- the reaction Mo(N(CH3)2)* + H* → Mo* + HN(CH3)2* on Mo(110): optB88-vdW//rev-vdW-DF2 (remark: this method puts whole depositions too far uphill) reaction energy for separately adsorbed reactants and products 0.60 eV
- reduced-density amorphous InGaZnO₄ (ρ = 5.24 g cm⁻³), O atom (bonded to 3 In and 1 Ga; 2.72 Å from the defect) at an O vacancy holding one H (charge -1; as H on metal; the missing O was bonded to 1 In, 1 Ga and 1 Zn; nearest metals Ga at 1.8 Å, Zn at 2.1 Å, In at 2.3 Å, Zn at 2.9 Å and Zn at 3.2 Å): DFT-r2SCAN (remark: such values missed their lab check; a learned potential made the glass; it may ionize in a larger cell; metals trap two of the electrons, and in HSE06 such forms are almost never as stable as charge +1) oxygen-17 quadrupolar coupling C_Q 3.73 MHz, quadrupole asymmetry parameter η 0.77
- gas-phase reaction CoCp(CO)2 + Si(OH)(NH2)3 → Co(OSi(NH2)3)(CO)2 + CpH, second reactant: a molecular model of a silanol on nitride; surface modeled: silicon nitride: ωB97X-D3(BJ) new H–C bond length in the second product 1.11 angstrom, Mayer bond index for the H-C bond formed in the second product 0.92
- otherwise H-saturated Si(001)(2×1) containing SB steps without rebonding, reaction SiHCl3(g) → SiHCl2* + Cl* (dissociative adsorption) at two neighbouring atoms of a step's edge (bare Si and bare Si), 4.73 nm² surface cell: r2SCAN+rVV10 r(Si-Si), bond formed, in the product geometry 2.35 angstrom, product-state bond length of the newly formed Cl–Si bond 2.09 angstrom
- the gas-phase dissociative electron attachment e⁻ + SiCl2(thf) → SiCl(thf)⁻ (as loosely held pieces) + Cl, thf: tetrahydrofuran: PBE0-D3(BJ)//ωB97X-D3(BJ) (remark: not checked against measurements) thermodynamic threshold (T = 0 K) 3.59 eV
- the aqueous cleavage of the Si-N bond of Si(OSiH3)2(OH)-NHSiH3 (a cluster model of silicon oxynitride) by water, 3 further explicit waters, in pure water, associative path: PBE0-D3(BJ)/SMD//B3LYP-D4 (remark: this method missed its lab check; in ωB97M-V/SMD it lies below a neighboring minimum, so is no barrier from that side) ΔG(separated reactants → TS2) at 25 °C (H transfer) 74.6 kJ/mol, relative Gibbs energy of the third transition state (hydrogen transfer, 25 °C, separated reactants = 0) 71.0 kJ/mol, Gibbs free energy of the fourth transition state (Si-N bond cleavage) relative to the separated reactants at 25 °C 27.7 kJ/mol
- WCl₄ on W(110): r2SCAN+rVV10//rev-vdW-DF2 (remark: the same calculation in rev-vdW-DF2 missed its lab check on binding energies) harmonic Gibbs free energy of adsorption at 10 Pa and 200 °C -4.11 eV, harmonic Gibbs free energy of adsorption at 10 Pa and 300 °C -3.81 eV, harmonic Gibbs free energy of adsorption at 10 Pa and 400 °C -3.52 eV
- Mo/1H-NbS₂ free-standing monolayer with one S2 double vacancy, both S atoms of a column removed (one Mo atom), adatom at its adsorption site, supercell with 46 sheet atoms: rev-vdW-DF2 work function on the side with the atom 5.82 eV
- lone Al adatom on a suspended 1H-MoS₂ sheet, one layer thick, with a 21.8° tilt boundary of pentagons and heptagons with Mo-Mo bonds: r2SCAN+rVV10 (remark: not checked against measurements; the top is a crossing of two electronic states; assumes that the spin changes freely; leaving the opening costs more) cross-layer diffusion barrier from the global-minimum site 0.46 eV
- TiN(111), with a full layer of O in the places of the next N, and H on one O in three versus amorphous TiO2 with 4.1 OH per nm², initial uptake of TiCl4 with no inhibitor, precursor at 10 Pa: transition-state theory on optB88-vdW//r2SCAN+rVV10 (no better than guessing on published processes) (remark: r2SCAN+rVV10 missed its lab check on sticking probabilities; first steps on ideal surfaces, not a film's selectivity; one patch of a glass that a learned potential made; this approach missed its lab check on selectivity; uptake on TiO2 may be too high) orders of magnitude in uptake-rate ratio, oxidized TiN over TiO₂, at 150 °C 0.0, orders of magnitude in uptake-rate ratio, oxidized TiN over TiO₂, at 250 °C -0.2, orders of magnitude in uptake-rate ratio, oxidized TiN over TiO₂, at 350 °C -0.6
- bare TiN(100) surface versus an amorphous Al₂O₃ surface with 7.2 OH per nm², initial uptake of MoOCl4 after the inhibitor pyridine (100 Pa; a layer with a one-molecule gap in each cell wherever it stays), gas-phase precursor at a pressure of 10 Pa: transition-state theory on optB88-vdW//r2SCAN+rVV10 (no better than guessing on published processes) (remark: r2SCAN+rVV10 missed its lab check on sticking probabilities; first steps on ideal surfaces, not a film's selectivity; one patch of a glass that a learned potential made; the slab has a lower form; this approach missed its lab check on selectivity; uptake on TiN(100) may be too high) log10 of the uptake rate on TiN(100) over that on Al₂O₃ at 250 °C 0.0, log10 of the uptake rate on TiN(100) over that on Al₂O₃ at 400 °C 0.0
- ZrSi2 (Cmcm), H migration by the interstitial mechanism, at the highest saddle for diffusion in three dimensions, H next to 2 Si and 2 Zr: DFT-r2SCAN energy ħω of the lower of the two H modes transverse to the diffusion path (frozen lattice) 138 meV, higher vibrational energy ħω of H perpendicular to the migration path (host atoms fixed) 194 meV
- NiSi(111) slab with one Cu atom substituted at the Si site 0.3 Å below its Ni/Si-terminated surface, b < a < c setting: r2SCAN+rVV10 on rescaled rev-vdW-DF2 geometries (remark: the same calculation in rev-vdW-DF2 missed its lab check on pure metals) E_sub (Cu replacing Si, solid Cu and Si as references) 1.20 eV, energy of segregation from the corresponding site 4.9 Å deep to this site (negative if favorable) -0.08 eV
- otherwise clean 2×1 surface of fully strained Si₀.₇₅Ge₀.₂₅(001) on Si, in-plane strain −1.0%, reaction H* + H* → H2(g) (recombinative desorption) at neighbouring atoms of two dimers in one row (Ge-H and Ge-H), 2.36 nm² surface cell: RPBE//r2SCAN+rVV10 (remark: not checked against measurements; one random arrangement of the alloy) energy change of reaction, final state = separated products 0.50 eV, ΔE_rxn (adsorbed products, before desorption) 0.53 eV, desorption energy of the gas-phase product -0.04 eV
- Mg at the Σ13 (510)[001] symmetric tilt grain boundary in fcc Cu, areal solute density 1/0.98 nm⁻²: DFT-PBEsol (remark: the same calculation in r2SCAN missed its lab check) impurity segregation energy from substitutional solution in bulk copper, energetically most favourable site (negative if bound) -1.07 eV
- Lu-Pd-Al compound LuPdAl (P-62m, No. 189), structure optimized with r2SCAN: LAK ⟨vF⟩ 5.92 ×10⁵ m/s
- acetylacetone (enol) adsorbed on bare GaN(10-10), coverage 1.01 per nm², intact: r2SCAN+rVV10 (remark: at best metastable, as a reacted form is lower in r2SCAN+rVV10) net atoms-in-molecules (Bader) charge on the adsorbate -0.27 e, adsorbate-induced shift of the vacuum level -0.40 eV
- ion-pair production in the gas phase (e + HCOF → HCO⁺ + F⁻ + e): PBE0-D3(BJ)//ωB97X-D3(BJ) (remark: not checked against measurements) thermodynamic threshold (T = 0 K) 10.29 eV
- Ru(0001), with a quarter layer of O in hcp hollows (2×2), surface Ru atom (bonded to 9 Ru, and to Si of the adsorbate; 1.2 Å below the adsorbate-free surface's top heavy atom) beside reacted SiBr4 (split into Br2Si (on O and Ru) and 2 × Br (on Ru)), coverage 0.99 per nm²: r2SCAN on r2SCAN+rVV10 geometries (remark: other products may be lower) atoms-in-molecules (AIM) charge on Ru in the ground state -0.23 e, Bader charge on Ru in the core-hole state, including the charge of the hole -0.53 e
- 4H-SiC (P63mc), Ti on C's site, on the 2b site with 4 Si neighbours at a mean 1.88 Å: r2SCAN with HSE06 band edges (remark: less sure for a partly filled d or f shell; a charge may not be stable; the host's gap may be too narrow; this method missed its lab check) acceptor level (−1/0) above Ev 3.05 eV, acceptor level (−1/0) below Ec 0.08 eV [experiment: SiC (4H, P63mc): defect level below the conduction band 0.17 eV (for Ti, acceptor, deeper of two Ti levels), defect level below the conduction band 0.16 eV (for Ti, acceptor)]
- amorphous SiO2 with 4.1 OH per nm², Si atom (in Cl2Si; bonded to 2 Cl, and to O and Si of the surface) of reacted SiCl2 (inserted into a surface Si-O bond), coverage 0.69 per nm²: HSE06 ΔSCF on r2SCAN+rVV10 geometries (remark: its lab check passed, but had no case like this; one small patch, and a learned potential made the glass; the surface is metastable, as it has a lower form; other products may be lower) Si 2p3/2 core ionization energy (relative to the vacuum level of the surface with no adsorbate, calibrated using one experimental peak) 108.57 eV, Si 2p3/2 CLS relative to the substrate component -0.34 eV
- rutile titanium dioxide, Pd replacing Ti: r2SCAN with HSE06 band edges (remark: less sure for a partly filled d or f shell; a charge may not be stable; the host's gap is unsure) acceptor level (−1/0) above Ev 2.01 eV, acceptor level (−1/0) below Ec 1.37 eV, double acceptor level (−2/−1) above Ev 2.20 eV, double acceptor level (−2/−1) below Ec 1.18 eV
- pair of neutral O and Rh atoms in vacuum, lowest potential curve found, separated-atom asymptote set to zero: scalar-relativistic PBE0 (remark: not checked against measurements) interaction potential at an internuclear distance of 0.45 Å 977.2 eV, interaction potential at an internuclear distance of 0.5 Å 722.3 eV, interaction potential at an internuclear distance of 0.6 Å 389.7 eV, interaction potential at an internuclear distance of 0.7 Å 210.5 eV, interaction potential at an internuclear distance of 0.8 Å 116.4 eV, interaction potential at an internuclear distance of 0.9 Å 65.65 eV
- gaseous CF3Cl, name: chlorotrifluoromethane: r2SCAN-D4//ωB97X-D3(BJ) adiabatic ionization potential 12.13 eV
- aqueous half-reaction [Sn(C6H4O2)(OH)2(H2O)2] + 2 e⁻ ⇌ [Sn(C6H4O2)(OH)2]²⁻ + 2 H2O, ligand, in any protonation state: catecholate: r2SCAN-D4/SMD//B3LYP-D4 with 12 explicit outer waters (remark: the method's mean absolute error on like measurements is 0.30 V) standard potential E° vs. SHE -0.50 V
- hydrogenated amorphous silicon nitride (a-SiN:H, 20 at.% H, Si₄₄N₆₂H₂₆ supercell), one N2 molecule: transition-state theory on PBE0-D3(BJ) on r2SCAN+rVV10 geometries (remark: not checked against measurements; the glass is a bond-switching model; for the intact gas, which may also react with the glass; uncertain by an order of magnitude or more; a real film may be far more permeable) log10 of the permeability coefficient in mol/(m·s·Pa) at infinite dilution and 25 °C, median over 5 simulation cells -64.4, log10 of the permeability coefficient in mol/(m·s·Pa) at infinite dilution and 200 °C, median over 5 simulation cells -46.4, log10 of the permeability coefficient in mol/(m·s·Pa) at infinite dilution and 400 °C, median over 5 simulation cells -37.2
- aluminum on gallium's site with extra fluorine near the interface of amorphous SiO₂ on amorphous InGaZnO₄, model 2, depth in a-InGaZnO₄ = 2.3 Å, relative to interface 1: DFT-HSE06 (remark: one site in one model; the passivant doesn't stay bonded at the defect; not checked against measurements) binding energy (positive if bound) relative to interstitial F 7.0 Å into the amorphous InGaZnO₄, Fermi level at mid-gap of amorphous InGaZnO₄ 0.48 eV, binding energy relative to interstitial F 7.0 Å into amorphous InGaZnO₄, bound positive, Fermi level at the amorphous InGaZnO₄ conduction band edge 0.48 eV
- O vacancy near the interface of SiO₂ on Si₀.₅Ge₀.₅(001) strained to Si, 0.1 Å into the Si₀.₅Ge₀.₅ from interface 2, site bonded to 2 Si: TASK (remark: one site in one model; shallow levels aren't counted) stable charge state for EF from EV to EC in Si₀.₅Ge₀.₅ 0.00 e
- isolated slab with 6 metal-atom layers built from bulk ferroelectric Pca21 Hf₀.₅Zr₀.₅O₂ in the (100) orientation, c-axis polarization, alternating hafnium and zirconium planes, H₂O uptake of 3 per 26 Å² per side: r2SCAN+rVV10 (remark: not checked against measurements) mean QTAIM charge of the cations in cation plane 1 from the surface at the positive end of the polarization 2.67 e, mean QTAIM charge of the cations in cation plane 2 from the surface at the positive end of the polarization 2.67 e, mean QTAIM charge of the cations in cation plane 3 from the surface at the positive end of the polarization 2.67 e, mean QTAIM charge of the cations in cation plane 4 from the surface at the positive end of the polarization 2.67 e, mean QTAIM charge of the cations in cation plane 5 from the surface at the positive end of the polarization 2.67 e, mean QTAIM charge of the cations in cation plane 6 from the surface at the positive end of the polarization 2.69 e
- aqueous reaction HF + H16OSi10 (SMILES O[SiH]1[SiH]2[SiH2][SiH]3[SiH2][SiH]([SiH2]2)[SiH2][SiH]1[SiH2]3) → H17FOSi10 (SMILES O[SiH](F)[SiH]1[SiH2][SiH]2[SiH2][SiH2][SiH2][SiH]([SiH2]2)[SiH2]1), non-ionized species at 1 mol·L⁻¹ in pure water, solvent not modeled explicitly: PBE0-D3(BJ)/SMD//B3LYP-D4 (remark: checked against only a few measurements; the continuum hydrates HF too weakly) Gibbs free energy change for the reaction at 25 °C -69.3 kJ/mol
- tetragonal (P42/nmc) Hf0.5Zr0.5O2 with Sm on 12.5% of the cation sites and compensating vacancies on 3.12% of the O sites, stress-free, one quasi-random Hf14Zr14Sm4O62 cell: r2SCAN+rVV10 (remark: the tetragonal cell is distorted, and is tetragonal only on average; nearer to cubic than to tetragonal) mean Born charge of samarium 4.11 e, mean Born charge of hafnium 5.24 e, mean Born charge of zirconium 5.35 e, mean Born charge of oxygen -2.66 e
- a-InZnO (In:Zn = 1:3), In atom (bonded to 5 O; to 6 O without the defect; 2.69 Å from the defect) at an O vacancy holding one H (charge +1; as H on metal; the missing O was bonded to 3 In and 1 Zn; nearest metals Zn at 2.0 Å, In at 2.1 Å, In at 2.2 Å, In at 2.7 Å and Zn at 2.8 Å): HSE06 on r2SCAN geometries (remark: such values missed their lab check, which had only other elements; a learned potential made the glass) ¹¹⁵In nuclear quadrupole coupling constant (C_Q) 168 MHz